First-principles data

| Formula | Case | Functional | Remark | Mean length of the stretching bonds [Å] |
|---|---|---|---|---|
| α-cristobalite SiO2(101) with a single-silanol density of 4.9 nm⁻² | band of the Ge-O stretch of O bonded to Ge and Hf (mixed with the Hf-O stretch of O bonded to Ge and Hf; one mode per cell) at the reacting site after the step Ge-O-H* + HfCl4 → Ge-O-HfCl3* + HCl (earlier: GeCl4 binds at O-H and loses Cl as HCl, then H2O replaces the grafted group's Cl with OH, releasing HCl (three times)), cell area 1.6 nm² | DFT-PBEsol | the product may have lower forms | 1.749 |